Formula & Case & Theory & Remark & E$_{TS}$ − E(separated reactants) [eV] & Activation barrier from the adsorbed state [eV] \\
\hline
bare ruthenium(0001) & reaction [C2H3O2]* + HfCl4 → Cl* + [C2H3O2]HfCl3* at a full inhibitor layer of acetic acid (bound by AcOH → C2H3O2* + ½ H2; 7.6 per nm²), less one molecule per cell,, 1.57 nm² supercell & optB88-vdW//r2SCAN+rVV10 & not checked against measurements; a higher saddle may lie on the way & -0.54 & 0.55 \\
a-SiO$_{2}$ with an OH site density of 4.1 sites/nm² & reaction O-H* + Ru(EtCp)2 → O-Ru(EtCp)* + EtCpH (Ru(EtCp)2 = bis(ethylcyclopentadienyl)ruthenium) at a full inhibitor layer of benzotriazole (bound by benzotriazole + OH* → C6H4N3* + H2O; 2.1 per nm²), 1.45 nm² supercell & ωB97M-V//r2SCAN+rVV10 & not checked against measurements; an unconfirmed saddle; one patch of a glass that a learned potential made; the slab has a lower form & 1.58 & 2.77 \\